{"compound": "Pb5S4Se", "space_group": "C2/m", "method": "PET-MAD-S 1.6 (machine-learned potential)", "shear modulus (Hill average) [GPa]": 26.23, "Young's modulus (Hill average) [GPa]": 67.80, "Poisson's ratio (Hill average)": 0.293, "longitudinal speed of sound in a polycrystal [km/s]": 3.439, "transverse speed of sound in a polycrystal [km/s]": 1.862, "elastic Debye temperature [K]": 205.5}
{"compound": "Ruddlesden–Popper Cs2CdCl4", "space_group": "I4/mmm", "method": "SevenNet-l3i5 (machine-learned potential)", "shear modulus (Hill average) [GPa]": 4.31, "Young's modulus (Hill average) [GPa]": 11.87, "elastic constant C11 [GPa]": 30.44, "elastic constant C12 [GPa]": 8.13, "elastic constant C13 [GPa]": 9.66, "elastic constant C33 [GPa]": 29.61}
{"compound": "SnSi7C8", "space_group": "Cm", "method": "GFN1-xTB (tight binding)", "shear modulus (Hill average) [GPa]": 125.2, "Young's modulus (Hill average) [GPa]": 310.2, "Poisson's ratio (Hill average)": 0.239, "Vickers hardness (empirical estimate) [GPa]": 18.90}
{"compound": "Ni3Zn2Pt", "space_group": "C2/m", "method": "PET-OMat-S (machine-learned potential)", "shear modulus (Hill average) [GPa]": 57.79, "Young's modulus (Hill average) [GPa]": 155.6, "highest zone-centre vibration of the computed cell [cm⁻¹]": 246.5, "energy of mixing from NiZn and NiPt in the P4/mmm structure [meV/atom]": -26.12, "Poisson's ratio (Hill average)": 0.346, "longitudinal speed of sound in a polycrystal [km/s]": 4.702}
{"compound": "Ni2GeSi", "space_group": "Pmc21", "method": "MACE-MPA-0 (machine-learned potential)", "shear modulus (Hill average) [GPa]": 66.94, "Young's modulus (Hill average) [GPa]": 174.5}
{"compound": "Fe2CoCu", "space_group": "Pmmm", "method": "SevenNet-0 (machine-learned potential)", "remark": "doubtful: it relaxed to a cell whose proportions differ from the given one's by over 8%", "shear modulus (Hill average) [GPa]": 39.12, "Young's modulus (Hill average) [GPa]": 108.9}
{"compound": "Li4AsP3Se8", "space_group": "Cm", "method": "PET-OMat-S (machine-learned potential)", "shear modulus (Hill average) [GPa]": 13.57, "Young's modulus (Hill average) [GPa]": 32.65, "highest zone-centre vibration of the computed cell [cm⁻¹]": 393.6, "energy of mixing from LiAsSe2 and LiPSe2 in the C2/m structure [meV/atom]": 0.587, "Poisson's ratio (Hill average)": 0.203, "longitudinal speed of sound in a polycrystal [km/s]": 3.046}
{"compound": "Co4Cu3", "space_group": "P3m1", "method": "MACE-MPA-0 (machine-learned potential)", "shear modulus (Hill average) [GPa]": 66.05, "Young's modulus (Hill average) [GPa]": 174.5, "elastic constant C11 [GPa]": 273.0, "elastic constant C12 [GPa]": 144.8, "elastic constant C13 [GPa]": 83.92, "elastic constant C33 [GPa]": 296.3}
{"compound": "ordered CdS0.75Te0.25", "space_group": "Pmm2", "method": "PET-OMat-S (machine-learned potential)", "shear modulus (Hill average) [GPa]": 16.17, "Young's modulus (Hill average) [GPa]": 43.53, "Poisson's ratio (Hill average)": 0.346, "longitudinal speed of sound in a polycrystal [km/s]": 3.736, "transverse speed of sound in a polycrystal [km/s]": 1.814, "elastic Debye temperature [K]": 198.8}
{"compound": "Ru2Cu3Al5", "space_group": "C2/m", "method": "MACE-MPA-0 (machine-learned potential)", "shear modulus (Hill average) [GPa]": 66.93, "Young's modulus (Hill average) [GPa]": 175.7}
{"compound": "Ga4Al2AsP5", "space_group": "P1", "method": "MACE-MPA-0 (machine-learned potential)", "shear modulus (Hill average) [GPa]": 41.94, "Young's modulus (Hill average) [GPa]": 108.0, "highest zone-centre vibration of the computed cell [cm⁻¹]": 403.1, "energy of mixing from Ga2AlP3 and Ga2AlAs3 in the Cc structure [meV/atom]": -1.213, "Poisson's ratio (Hill average)": 0.287, "Vickers hardness (empirical estimate) [GPa]": 6.333}
{"compound": "Rb4F2BrCl", "space_group": "P4/m", "method": "GGA-PBE", "shear modulus (Hill average) [GPa]": 6.45, "Young's modulus (Hill average) [GPa]": 16.72, "highest zone-centre vibration of the computed cell [cm⁻¹]": 213.2}
{"compound": "In3GaTe2Se2", "space_group": "Cm", "method": "PET-OMat-S+D3(BJ) (machine-learned potential)", "shear modulus (Hill average) [GPa]": 14.06, "Young's modulus (Hill average) [GPa]": 35.83, "Poisson's ratio (Hill average)": 0.274}
{"compound": "K8Ag2Au2BiSb3", "space_group": "Cm", "method": "PET-OMat-S+D3(BJ) (machine-learned potential)", "shear modulus (Hill average) [GPa]": 10.35, "Young's modulus (Hill average) [GPa]": 26.38, "highest zone-centre vibration of the computed cell [cm⁻¹]": 184.1, "energy of mixing from K4AgAuSb2 and K4AgAuBi2 in the C2/m structure [meV/atom]": 0.819}
{"compound": "CsRbBi2F8", "space_group": "P2/m", "method": "SevenNet-0 (machine-learned potential)", "shear modulus (Hill average) [GPa]": 18.02, "Young's modulus (Hill average) [GPa]": 47.04, "highest zone-centre vibration of the computed cell [cm⁻¹]": 410.8}
{"compound": "Fe4Pt5Ni7", "space_group": "Cmm2", "method": "PET-OMat-S (machine-learned potential)", "shear modulus (Hill average) [GPa]": 91.55, "Young's modulus (Hill average) [GPa]": 224.5}
{"compound": "TlSbPBr", "space_group": "R3m", "method": "PET-OMat-S (machine-learned potential)", "shear modulus (Hill average) [GPa]": 11.21, "Young's modulus (Hill average) [GPa]": 29.25, "elastic constant C11 [GPa]": 49.15, "elastic constant C12 [GPa]": 16.97, "elastic constant C13 [GPa]": 18.89, "elastic constant C33 [GPa]": 26.74}
{"compound": "ordered Zr0.5Ti0.5Si", "space_group": "Pmn21", "method": "PET-OMAD-S (machine-learned potential)", "shear modulus (Hill average) [GPa]": 93.03, "Young's modulus (Hill average) [GPa]": 228.9, "Poisson's ratio (Hill average)": 0.230, "longitudinal speed of sound in a polycrystal [km/s]": 7.219, "transverse speed of sound in a polycrystal [km/s]": 4.272, "elastic Debye temperature [K]": 560.3}
{"compound": "MgCd4SSe4", "space_group": "Imm2", "method": "PET-OMAD-S (machine-learned potential)", "shear modulus (Hill average) [GPa]": 15.07, "Young's modulus (Hill average) [GPa]": 41.18}
{"compound": "GaAl2PSbAs", "space_group": "P1", "method": "MACE-MPA-0+D3(BJ) (machine-learned potential)", "shear modulus (Hill average) [GPa]": 34.86, "Young's modulus (Hill average) [GPa]": 91.09, "highest zone-centre vibration of the computed cell [cm⁻¹]": 404.6, "energy of mixing from GaAl2PAs2 and GaAl2PSb2 in the Cm structure [meV/atom]": 6.251, "Poisson's ratio (Hill average)": 0.306, "Vickers hardness (empirical estimate) [GPa]": 5.264}
{"compound": "In3Sb3SeTe4S4", "space_group": "Cm", "method": "MACE-MPA-0+D3(BJ) (machine-learned potential)", "shear modulus (Hill average) [GPa]": 11.56, "Young's modulus (Hill average) [GPa]": 30.92, "highest zone-centre vibration of the computed cell [cm⁻¹]": 246.5, "energy of mixing from In3Sb3SeTe8 and In3Sb3SeS8 in the Cm structure [meV/atom]": 21.69, "Poisson's ratio (Hill average)": 0.337, "longitudinal speed of sound in a polycrystal [km/s]": 2.838}
{"compound": "ordered Ge0.25Si0.75", "space_group": "P3m1", "method": "MACE-MPA-0 (machine-learned potential)", "shear modulus (Hill average) [GPa]": 49.72, "Young's modulus (Hill average) [GPa]": 123.9, "elastic constant C11 [GPa]": 149.7, "elastic constant C12 [GPa]": 55.07, "elastic constant C13 [GPa]": 33.64, "elastic constant C33 [GPa]": 189.5}
{"compound": "IrNiSi", "space_group": "P-62m", "method": "PET-OMat-S (machine-learned potential)", "shear modulus (Hill average) [GPa]": 75.42, "Young's modulus (Hill average) [GPa]": 204.7, "elastic constant C11 [GPa]": 312.2, "elastic constant C12 [GPa]": 199.1, "elastic constant C13 [GPa]": 198.6, "elastic constant C33 [GPa]": 329.5}
{"compound": "ordered AlSb0.5As0.5", "space_group": "Pmn21", "method": "PET-OMat-S (machine-learned potential)", "shear modulus (Hill average) [GPa]": 33.76, "Young's modulus (Hill average) [GPa]": 84.56, "highest zone-centre vibration of the computed cell [cm⁻¹]": 354.2}
{"compound": "Cs2CdF4", "space_group": "I4/mmm", "method": "PBE+D3(BJ)", "shear modulus (Hill average) [GPa]": 14.22, "Young's modulus (Hill average) [GPa]": 38.03, "elastic constant C11 [GPa]": 74.16, "elastic constant C12 [GPa]": 19.72, "elastic constant C13 [GPa]": 24.16, "elastic constant C33 [GPa]": 66.84}
{"compound": "WCrP2", "space_group": "P3m1", "method": "PET-OMat-S (machine-learned potential)", "shear modulus (Hill average) [GPa]": 129.0, "Young's modulus (Hill average) [GPa]": 318.1, "elastic constant C11 [GPa]": 287.4, "elastic constant C12 [GPa]": 97.18, "elastic constant C13 [GPa]": 162.9, "elastic constant C33 [GPa]": 446.2}
{"compound": "VWC", "space_group": "Pmn21", "method": "PET-OMAD-S (machine-learned potential)", "shear modulus (Hill average) [GPa]": 140.7, "Young's modulus (Hill average) [GPa]": 361.0}
{"compound": "Ga4Al3InN8", "space_group": "R-3m", "method": "PET-OMat-S+D3(BJ) (machine-learned potential)", "shear modulus (Hill average) [GPa]": 142.2, "Young's modulus (Hill average) [GPa]": 351.6, "elastic constant C11 [GPa]": 451.1, "elastic constant C12 [GPa]": 123.7, "elastic constant C13 [GPa]": 91.19, "elastic constant C33 [GPa]": 488.9}
{"compound": "ScAlGa6O12", "space_group": "P1", "method": "SevenNet-0 (machine-learned potential)", "shear modulus (Hill average) [GPa]": 50.09, "Young's modulus (Hill average) [GPa]": 135.1, "highest zone-centre vibration of the computed cell [cm⁻¹]": 736.7}
{"compound": "ordered W0.5Mo0.5Si2", "space_group": "C2/m", "method": "PET-OMAD-S (machine-learned potential)", "shear modulus (Hill average) [GPa]": 163.2, "Young's modulus (Hill average) [GPa]": 388.0, "Poisson's ratio (Hill average)": 0.189, "longitudinal speed of sound in a polycrystal [km/s]": 7.227, "transverse speed of sound in a polycrystal [km/s]": 4.476, "elastic Debye temperature [K]": 619.8}
{"compound": "Mg2Y4GeSb3", "space_group": "Amm2", "method": "PET-MAD-S 1.6 (machine-learned potential)", "shear modulus (Hill average) [GPa]": 36.53, "Young's modulus (Hill average) [GPa]": 89.29, "highest zone-centre vibration of the computed cell [cm⁻¹]": 216.9, "energy of mixing from MgY2Ge2 and MgY2Sb2 in the P4/mbm structure [meV/atom]": 18.16}
{"compound": "Na2O6IBr", "space_group": "P21", "method": "MACE-MPA-0 (machine-learned potential)", "shear modulus (Hill average) [GPa]": 14.09, "Young's modulus (Hill average) [GPa]": 34.71, "highest zone-centre vibration of the computed cell [cm⁻¹]": 763.3, "energy of mixing from NaO3Br and NaO3I in the P213 structure [meV/atom]": 2.969, "Poisson's ratio (Hill average)": 0.232, "longitudinal speed of sound in a polycrystal [km/s]": 3.377}